[HISS] cubic CaF2, Y_Ca defect, μ_tot(q = +1) = 0 μB, μ_tot(q = 0) = 1 μB (remark: one charge is never the lowest (negative U); this method missed its lab check): (1+/0) level relative to the valence band maximum = 9.89 eV, (1+/0) level's depth below the conduction band minimum = 0.71 eV
[r²SCAN with HSE06 band edges + a polaron self-interaction correction] cubic O3Sc2 (Ia-3, #206), Au_Sc defect, 24d Wyckoff site with 6 oxygen neighbors, average site–O distance 2.12 Å (remark: spin-orbit coupling matters here, and is left out; less sure for a partly filled d or f shell; a charge may not be stable; the host's gap may be too narrow): (1+/0) level relative to the valence band maximum = 1.54 eV, (1+/0) level's depth below the conduction band minimum = 4.15 eV
[DD-RSH-CAM] bixbyite La2O3, Al_La defect, 24d Wyckoff site with 6 oxygen neighbors, average site–O distance 2.45 Å (remark: r2SCAN misplaces the host's 4f levels; the host's gap may be too wide): (1-/2-) level relative to the valence band maximum = 5.80 eV, (1-/2-) level's depth below the conduction band minimum = 0.41 eV
[HISS] C (Fd-3m, #227), (B_C + H_i) complex, μ_tot(q = 0) = 0 μB, μ_tot(q = -1) = 1 μB (remark: the pair isn't bound at some charges; this method missed its lab check): (0/1-) level relative to the valence band maximum = 4.59 eV, (0/1-) level's depth below the conduction band minimum = 1.43 eV
[DD-r²SCAN] β-Si3N4 (P63/m), Al on Si's site next to C on Si's site, net spin 2 μB at charge +1 and 1 μB at charge 0 (remark: the same atoms are lower as another defect): (1+/0) level relative to the valence band maximum = 0.63 eV, (1+/0) level's depth below the conduction band minimum = 6.32 eV
[DD-r²SCAN] CuAu-I ordered As2GaIn (P-4m2, #115), Re_Ga defect, μ_tot(q = +1) = 1 μB, μ_tot(q = 0) = 0 μB: (1+/0) level relative to the valence band maximum = 0.46 eV, (1+/0) level's depth below the conduction band minimum = 0.19 eV
[r²SCAN with HSE06 band edges] tetragonal BaO3Ti, Pt_Ti defect (remark: the perfect host is probably unstable at 0 K; spin-orbit coupling matters here, and is left out; less sure for a partly filled d or f shell; a charge may not be stable; the host's gap is unsure): (1-/2-) level relative to the valence band maximum = 2.75 eV, (1-/2-) level's depth below the conduction band minimum = 0.56 eV
[hybrid DFT (HSE06)] 4H-CSi (P6_3mc, #186), pair made of substitutional Ga on the Si site and substitutional vanadium on the Si site, Si_h–Si_k site pair, M(q = 0) = 0 μ_B, M(q = -1) = 1 μ_B: (0/1-) level relative to the valence band maximum = 1.55 eV, (0/1-) level's depth below the conduction band minimum = 1.59 eV
[DD-RSH-CAM + a hydrogenic model with r²SCAN's band mass] Ge4S3Se (P-1, #2), Al_i defect, ordered alloy (remark: a lower state may be missing; this method missed its lab check): (1+/0) level relative to the valence band maximum = 1.54 eV, (1+/0) level's depth below the conduction band minimum = 0.03 eV
[hybrid DFT (HSE06)] Fe_Mo+V_Te defect complex in free-standing 2H-MoTe2 single layer (remark: the defect holds the carrier little better than the perfect sheet does; such values missed their lab check): (1-/2-) level relative to the valence band maximum = 1.63 eV, (1-/2-) level's depth below the conduction band minimum = -0.06 eV, ε(-1/-2) − E_vac = -3.59 eV
[DFT (r2SCAN)] quartz (O2Si) (P3_221, #154), (F_O + V_O) complex, spin-polarized, total moment 0 μB at charge state +3 and 1 μB at charge state +2, not the lowest-energy structure but a metastable one at charge state +3 (remark: one charge is never the lowest (negative U); the pair isn't bound at some charges; an unsure charge correction; this method missed its lab check): (3+/2+) level relative to the valence band maximum = 0.14 eV, (3+/2+) level's depth below the conduction band minimum = 6.47 eV
[DD-RSH-CAM + a hydrogenic model with r²SCAN's band mass] Al3InP4 (P-43m, #215), S_P defect, ordered alloy (remark: this method missed its lab check): (1+/0) level relative to the valence band maximum = 2.47 eV, (1+/0) level's depth below the conduction band minimum = 0.08 eV
[hybrid DFT (HSE06)] hafnon (HfO4Si), Be_Hf defect (remark: a charge may not be stable; the host's gap may be too narrow): (3+/2+) level relative to the valence band maximum = 0.22 eV, (3+/2+) level's depth below the conduction band minimum = 7.03 eV
[DD-RSH-CAM + a hydrogenic model with r²SCAN's band mass] SeZn, Gd_Zn defect (remark: this method missed its lab check; 4f levels left out): (1+/0) level relative to the valence band maximum = 3.06 eV, (1+/0) level's depth below the conduction band minimum = 0.02 eV
[DFT (r2SCAN)] Si, (Ge_Si + Si_i) complex, spin-polarized, total moment 1 μB at charge state +1 and 0 μB at charge state 0, not the lowest-energy structure but a metastable one at charge state 0 (remark: one charge is never the lowest (negative U); it has rearranged away from the named sites; this method missed its lab check): (1+/0) level relative to the valence band maximum = 0.47 eV, (1+/0) level's depth below the conduction band minimum = 0.30 eV
[DFT (r2SCAN)] GaN, (Cd_Ga + Mg_Ga) complex, μ_tot(q = 0) = 2 μB, μ_tot(q = -1) = 1 μB (remark: this method missed its lab check): (0/1-) level relative to the valence band maximum = 0.20 eV, (0/1-) level's depth below the conduction band minimum = 2.17 eV